| crystal | symmetry | case | method | remark | E_f [eV] |
|---|---|---|---|---|---|
| CaPbSn2O6 | Amm2 | neutral O monovacancy (VO) (site 2 of 4), 30-atom simulation cell, with respect to the elemental phases | DFT (r2SCAN) | - | 3.57 |
| Zr5Ru | P4/mmm | neutral Ru monovacancy (VRu), supercell size: 24 atoms, chemical potential limit: Zr-rich | DFT (r2SCAN) | - | 0.81 |
| Fe2CoNi | Cm | neutral Fe monovacancy (VFe) (next to 9 Fe and 3 Ni), 36-atom simulation cell, with respect to the elemental phases | r2SCAN+rVV10 | doubtful: it includes the strain energy of another functional's geometry | 1.79 |
| MgSc2In | Fm-3m | neutral Mg monovacancy (VMg), 32-atom simulation cell, with respect to the elemental phases | PET-MAD-S 1.6 (machine-learned potential) | - | 0.69 |
| Hg3Zn5SSe7 | Pm | neutral Li interstitial, 32-atom cell, from the pure elements | r2SCAN+rVV10 | - | -0.27 |
| CdHgZn2S4 | I-4 | neutral Hg monovacancy (VHg), 32-atom simulation cell, with respect to the elemental phases | hybrid DFT (HSE06) | doubtful: it includes the strain energy of another functional's geometry | 3.62 |
| Ga5AlN6 | C222 | neutral F interstitial, 24-atom cell, from the pure elements | hybrid DFT (HSE06) | doubtful: it includes the strain energy of another functional's geometry | 2.15 |
| Sc2NiAl | Pmm2 | neutral Sc monovacancy (VSc) (14-fold site), 32-atom simulation cell, with respect to the elemental phases | r2SCAN+rVV10 | - | 2.47 |
| Mo8Ru | I4/mmm | neutral Mo monovacancy (VMo) (next to 6 Mo and 2 Ru), supercell size: 27 atoms, chemical potential limit: Ru-rich | DFT (r2SCAN) | - | 2.13 |
| Mn | P6_3/mmc | neutral Mn self-interstitial (Mn(i)), 36-atom simulation cell, with respect to the elemental phases | DFT (PBEsol) | doubtful: the cell, or its vacuum, may be too small for this result | 4.21 |
| Cs2RbK2CuSb2 | R-3m | neutral Rb monovacancy (VRb), 32-atom simulation cell, with respect to the elemental phases | PET-OMat-S (machine-learned potential) | - | 0.32 |
| Ta5Nb4Pd | P4/mmm | neutral Ta monovacancy (VTa) (next to 8 Nb and 6 Ta), 40-atom simulation cell, with respect to the elemental phases | r2SCAN+SOC | doubtful: it includes the strain energy of another functional's geometry | 3.17 |
| Ge2Bi2STe4 | R3m | neutral S-on-Te antisite (next to 3 Bi), 36-atom cell, from the pure elements | DFT (LDA) | doubtful: it includes the strain energy of another functional's geometry | -0.16 |
| PdAg3 | Pmmn | neutral Ag monovacancy (VAg) (site 1 of 2), supercell size: 32 atoms, chemical potential limit: Pd-rich | DFT (r2SCAN) | - | 1.02 |
| Ga5Al3As8 | P1 | neutral Li at an interstitial site (Li(i)), 32-atom simulation cell, with respect to the elemental phases | DFT (LDA) | doubtful: it includes the strain energy of another functional's geometry | -0.07 |
| HgGa2Se3Te | P1 | neutral Te monovacancy (VTe), 35-atom simulation cell, with respect to the elemental phases | MACE-MPA-0 (machine-learned potential) | - | 1.56 |
| Pb5S2Se3 | C2/m | neutral Cu at an interstitial site (Cu(i)), 30-atom simulation cell, with respect to the elemental phases | mBEEF | doubtful: it includes the strain energy of another functional's geometry | 1.64 |
| KNaTa2O6 | Amm2 | neutral O vacancy (2-fold site), 40-atom cell, from the pure elements | DFT (PBEsol) | - | 5.83 |
| GaAl3P2As2 | R3m | neutral antisite P on the Al sublattice (PAl) (next to 3 As and 1 P), 32-atom simulation cell, with respect to the elemental phases | hybrid DFT (HSE06) | doubtful: it includes the strain energy of another functional's geometry | 3.34 |
| SnGe6Se3Te4 | Cm | neutral Te vacancy (site 1 of 4), 42-atom cell, from the pure elements | optB88-vdW | doubtful: it includes the strain energy of another functional's geometry | 2.20 |
| MgPd2Cu | P4/mmm | neutral B at an interstitial site (B(i)), 32-atom simulation cell, with respect to the elemental phases | BEEF-vdW | doubtful: it includes the strain energy of another functional's geometry | 0.83 |
| LiTi3O6 | R3 | neutral Li monovacancy (VLi), 40-atom simulation cell, with respect to the elemental phases | mBEEF | doubtful: it includes the strain energy of another functional's geometry | 2.12 |
| Ga3Al3P5Sb | P3m1 | neutral Al-on-Ga antisite (site 2 of 3), 36-atom cell, from the pure elements | r2SCAN+SOC | doubtful: it includes the strain energy of another functional's geometry | -0.11 |
| MgHg4SeTe4 | Imm2 | neutral Se-on-Hg antisite (site 1 of 4), 30-atom cell, from the pure elements | DFT (LDA) | doubtful: it includes the strain energy of another functional's geometry | 1.77 |
| In4Sn5 | I4/mmm | neutral Sn monovacancy (VSn) (next to 8 In and 4 Sn), supercell size: 27 atoms, chemical potential limit: In-rich | PET-OMat-S (machine-learned potential) | - | 0.31 |
| V5B2Ge | I4/mcm | neutral B interstitial, 32-atom cell, from the pure elements | hybrid DFT (HSE06) | doubtful: it includes the strain energy of another functional's geometry | 1.09 |
| Ge3Si | Pm | neutral Ge monovacancy (VGe) (site 3 of 12), supercell size: 64 atoms, chemical potential limit: Si-rich | DFT (r2SCAN) | doubtful | 3.25 |
| Y5Pd2Ag | Fmmm | neutral Ag monovacancy (VAg), 32-atom simulation cell, with respect to the elemental phases | hybrid DFT (HSE06) | doubtful: it includes the strain energy of another functional's geometry | 1.47 |
| PbCdSeTe | P1 | neutral Te interstitial, 36-atom cell, from the pure elements | hybrid DFT (HSE06) | doubtful: it includes the strain energy of another functional's geometry | 0.62 |
| Cd5STe4 | Cm | neutral H at an interstitial site (H(i)), 30-atom simulation cell, with respect to the elemental phases | DFT (r2SCAN) | doubtful | 1.88 |
| Ba4N2HBr | R-3m | neutral H monovacancy (VH), 32-atom simulation cell, with respect to the elemental phases | r2SCAN+D3(BJ)-ATM | - | 1.10 |
| TiCu2Al | P4mm | neutral Al monovacancy (VAl) (site 1 of 3), 48-atom simulation cell, with respect to the elemental phases | DFT (PBEsol) | doubtful | 2.16 |